First-principles data

Sc2InN2 (I4/mmm) / DFT-r2SCAN / formation energy from the elements -1.49 eV/atom
PdHf₂ (No. 139), NM calculation / DFT-r2SCAN / formation energy from the elements -0.51 eV/atom
TiNi₃O₅ (No. 1) / r²SCAN+U / formation energy from the elements -1.89 eV/atom
Ti2TaN2 (Cmce) / DFT-r2SCAN / formation energy from the elements -1.56 eV/atom
Ag2HfO3 (P63) / DFT-r2SCAN / formation energy from the elements -1.94 eV/atom
BiInO3 (R3c) / DFT-r2SCAN / formation energy from the elements -1.54 eV/atom
Re₃Ti₅Sr₆Ba₂O₂₄ (No. 35) / r²SCAN+U / formation energy from the elements -3.06 eV/atom
HfZn₂GeO₆ (No. 14) / r²SCAN+rVV10 / formation energy from the elements -2.37 eV/atom
GaNaS₂ (No. 122) / DFT-r2SCAN / formation energy from the elements -1.14 eV/atom
VCrFe₂O₆ (No. 146) / r²SCAN+U / formation energy from the elements -2.07 eV/atom
SnCu₃Mn₄ (No. 166) / DFT-r2SCAN / formation energy from the elements 0.06 eV/atom
SnBiYO₆ (No. 150) / r²SCAN+rVV10 / formation energy from the elements -2.14 eV/atom